{"formula": "NbN (niobium nitride)", "sg": "P-6m2, #187", "case": "Ru diffusion by exchange with a vacancy, Nb-site substitutional–vacancy pair, vacancy also on the Nb site", "xc": "PBEsol on r²SCAN geometries", "remark": "not checked against measurements; activation energies built on it missed their lab check", "migration barrier (within the (001) plane) [eV]": 3.28, "upper bound on the migration barrier (in all three dimensions) [eV]": 4.02, "top of the highest hop in which the guest moves (above the lowest guest-vacancy pair) [eV]": 3.18}
{"formula": "Ta2C (tantalum carbide)", "sg": "P-3m1, #164", "case": "diffusion of interstitial Al", "xc": "HSE06 on r²SCAN geometries", "remark": "not checked against measurements; a hybrid on so coarse a k-mesh is unreliable in a metal", "migration barrier (within the (001) plane) [eV]": 3.70}
{"formula": "diffusion of the N vacancy along the (10-12) twin boundary in WC-type TaN", "xc": "DFT-r2SCAN", "remark": "not checked against measurements", "migration barrier (along [1-210]) [eV]": 2.51, "migration barrier (along [10-1-1]) [eV]": 3.94, "migration barrier in the easiest direction minus the bulk's [eV]": -1.81, "migration barrier in the easiest direction minus the bulk's, plus the segregation energy [eV]": -3.73}
{"formula": "Cu", "sg": "Fm-3m", "case": "Pd migration by the vacancy mechanism, path: the lowest for long-range travel, on Cu's site, paired with a vacancy of Cu", "xc": "DFT-r2SCAN", "migration barrier [eV]": 0.95}
{"formula": "intermetallic Al3Sc", "sg": "Pm-3m, #221", "case": "Mg diffusion by exchange with a vacancy, Al-site substitutional–vacancy pair, vacancy also on the Al site", "xc": "optB86b-vdW on r²SCAN geometries", "remark": "not checked against measurements; activation energies built on it missed their lab check", "migration barrier (in all three dimensions) [eV]": 0.94, "top of the highest hop in which the guest moves (above the lowest guest-vacancy pair) [eV]": 0.67}
{"formula": "InGaZnO4 (indium gallium zinc oxide)", "sg": "P2/m, #10", "case": "diffusion of interstitial Ge, with its cations ordered, path: the lowest for long-range travel along one line, charge +2", "xc": "DFT-PBEsol", "remark": "not checked against measurements", "migration barrier [eV]": 1.59}
{"formula": "the Ni adatom on Al-terminated D513 Ni2Al3(10-11)", "case": "ideal cut, lowest-energy termination", "xc": "DFT-PBEsol", "remark": "the same calculation in r2SCAN missed its lab check on pure metals' adatoms; a lower path may exist", "migration barrier (across [010]) [eV]": 1.98, "activation energy of diffusion, formation plus migration (across [010], stoichiometric crystal at 300 °C) [eV]": 2.74}
{"formula": "NbC (niobium carbide)", "sg": "Fm-3m, #225", "case": "Nb diffusion via vacancies, diffusion of the material's own atoms", "xc": "DFT-r2SCAN", "remark": "not checked against measurements; activation energies built on it missed their lab check", "migration barrier (in all three dimensions) [eV]": 4.95}
{"formula": "Ta", "sg": "Im-3m", "case": "W migration by the vacancy mechanism, path: the lowest for long-range travel, on Ta's site, paired with a vacancy of Ta", "xc": "RPBE", "migration barrier [eV]": 1.40}
{"formula": "NiSi (nickel silicide)", "sg": "Pnma, #62", "case": "diffusion of interstitial Fe, cell setting with b < a < c", "xc": "RPBE on r²SCAN geometries", "remark": "not checked against measurements", "migration barrier (along [010]) [eV]": 2.37, "migration barrier (within the (100) plane) [eV]": 2.53, "migration barrier (in all three dimensions) [eV]": 2.93, "solution energy at the highest saddle (against bulk Fe) [eV]": 3.14, "energy of the true interstitial above the lowest form, where it takes a host atom's site [eV]": 0.82, "migration barrier as a true interstitial, never resting on a host atom's site [eV]": 2.11}
{"formula": "TiAlN2 (titanium aluminum nitride)", "sg": "I4_1/amd, #141", "case": "diffusion of interstitial Zn, atomically ordered alloy", "xc": "PBEsol on r²SCAN geometries", "remark": "not checked against measurements", "migration barrier (in all three dimensions) [eV]": 0.69, "solution energy at the highest saddle (against bulk Zn) [eV]": 9.99}
{"formula": "Ti_ad on Al-terminated D0_22-Al3Ti(101)", "case": "non-reconstructed surface, lowest-γ termination", "xc": "RPBE", "remark": "the same calculation in r2SCAN missed its lab check on pure metals' adatoms; its lowest form is Ti on Al's site plus Al adatom; a lower path may exist; uses lower magnetic states in which it wasn't relaxed", "migration barrier (across [010]) [eV]": 1.57, "activation energy of diffusion, formation plus migration (across [010], stoichiometric crystal at 300 °C) [eV]": 2.88, "saddle-point energy relative to the unreconstructed defect (across [010]) [eV]": 1.13}
{"formula": "β-Ga2O3", "sg": "C2/m, #12", "case": "vacancy-assisted diffusion of substitutional Sn on Ga sites, path: the lowest for long-range travel along one line, charge -2", "xc": "DFT-r2SCAN", "remark": "depends on the cell's size; not checked against measurements", "migration barrier [eV]": 2.84, "migration volume (positive if pressure raises the barrier) [Å³]": 2.4, "slope of the migration barrier with tensile biaxial strain in the (001) plane [meV/%]": 73, "slope of the migration barrier with tensile strain under uniaxial stress along [100] [meV/%]": 96}
{"formula": "Mo vacancy on Al-terminated A15 Mo3Al(210)", "case": "non-reconstructed surface, lowest-γ termination", "xc": "RPBE", "remark": "the same calculation in r2SCAN missed its lab check on pure metals' adatoms; a lower path may exist; this ideal face wouldn't be stable in equilibrium", "migration barrier (along [001]) [eV]": 1.96, "migration barrier (across [001]) [eV]": 4.29}
{"formula": "osmium adatom on the Al termination of CsCl-type OsAl(100)", "case": "non-reconstructed surface, lowest-γ termination", "xc": "RPBE", "remark": "the same calculation in r2SCAN missed its lab check on pure metals' adatoms; uses lower magnetic states in which it wasn't relaxed", "migration barrier [eV]": 1.73, "activation energy of diffusion, formation plus migration (stoichiometric crystal at 300 °C) [eV]": 3.41}
{"formula": "zinc blende Si0.5Ge0.5", "sg": "F-43m, #216", "case": "diffusion of interstitial Cr, an ordered alloy, path: the lowest for long-range travel, charge +1", "xc": "DFT-HSE06", "remark": "not checked against measurements", "migration barrier [eV]": 0.64}